DFT results

orthorhombic Li2Ga [Cmcm, No. 63]; r2SCAN; nearest neighbours (Ga–Ga) 2.59 Å; nearest neighbours (Li–Ga) 2.65 Å; nearest neighbours (Li–Li) 2.67 Å
orthorhombic Ce2AcCuN4 [Cmcm, No. 63]; r2SCAN; nearest neighbours (Cu–N) 2.00 Å; nearest neighbours (Ce–N) 2.32 Å; nearest neighbours (Ac–N) 2.62 Å
monoclinic Tl5Zr2F13 [C2/m, No. 12]; r2SCAN; nearest neighbours (Zr–F) 2.05 Å; nearest neighbours (Tl–F) 2.66 Å
CeTaO4 [I41/a]; r²SCAN+U; nearest neighbours (Ta–O) 1.87 Å; nearest neighbours (Ce–O) 2.48 Å
orthorhombic CsMnGaF6 [Imma, No. 74]; r²SCAN+U; nearest neighbours (Ga–F) 1.87 Å; nearest neighbours (Mn–F) 2.07 Å; nearest neighbours (Cs–F) 3.08 Å
orthorhombic Cu5Au [Amm2, No. 38]; r2SCAN; nearest neighbours (Cu–Cu) 2.46 Å; nearest neighbours (Cu–Au) 2.64 Å
orthorhombic PbGa2O4 [Ama2, No. 40]; r2SCAN; nearest neighbours (Ga–O) 1.83 Å; nearest neighbours (Pb–O) 2.27 Å
trigonal BaLaPt2Zn2 [P-3m1, No. 164]; r2SCAN; nearest neighbours (Pt–Zn) 2.58 Å; nearest neighbours (La–Pt) 3.14 Å; nearest neighbours (Ba–Zn) 3.46 Å